DFT results

scalar-relativistic r2SCAN predicts that an isolated pair of neutral Sc and I atoms (lowest electronic state found, head-on collision, by centre-of-mass energy) (remark: not checked against measurements) has a closest-approach distance at 1000 eV of 0.610 Å and a closest-approach distance at 3000 eV of 0.4223 Å.
scalar-relativistic PBE0 predicts that a single gas-phase pair of neutral Ag atoms (lowest state found, impact parameter b = 0, vs. E_cm) (remark: not checked against measurements) has a closest-approach distance at 1000 eV of 0.705 Å and a closest-approach distance at 3000 eV of 0.509 Å.